First-principles data

V3WAl2C2 [P3m1] | r2SCAN with the coupling to phonons | Sommerfeld coefficient γ in r2SCAN 13.07 mJ/(mol K²)
Pt2SnBi [P-6m2, hexagonal] | r2SCAN with the coupling to phonons | Sommerfeld coefficient γ in r2SCAN 4.98 mJ/(mol K²)
La2ZnSb4 [P-4m2] | r2SCAN with the coupling to phonons | Sommerfeld coefficient γ in r2SCAN 9.09 mJ/(mol K²)
NaCl-type ScSe | r2SCAN with the coupling to phonons | Sommerfeld coefficient γ in r2SCAN 6.94 mJ/(mol K²)
Ni3Sn7 [Im-3m] | r2SCAN with the coupling to phonons | Sommerfeld coefficient γ in r2SCAN 23.89 mJ/(mol K²)
Dy2Hg3 [I4/mmm] | r2SCAN with the coupling to phonons | Sommerfeld coefficient γ in r2SCAN 7.88 mJ/(mol K²)
Tb3ReB7 [Cmcm] | r2SCAN with the coupling to phonons | Sommerfeld coefficient γ in r2SCAN 13.83 mJ/(mol K²)
Ti4N5 [I4/m, tetragonal] | r2SCAN with the coupling to phonons | Sommerfeld coefficient γ in r2SCAN 9.32 mJ/(mol K²)
Ba2PdCu [R3m, rhombohedral] | r2SCAN with the coupling to phonons | Sommerfeld coefficient γ in r2SCAN 11.92 mJ/(mol K²)
LiAu3Cd [C2/c, monoclinic] | r2SCAN with the coupling to phonons | Sommerfeld coefficient γ in r2SCAN 4.22 mJ/(mol K²)
SrAu2Sb2 [P2_1/m, monoclinic] | r2SCAN with the coupling to phonons | Sommerfeld coefficient γ in r2SCAN 5.34 mJ/(mol K²)
Sc2SbO [Pmmn, orthorhombic] | r2SCAN with the coupling to phonons | Sommerfeld coefficient γ in r2SCAN 5.18 mJ/(mol K²)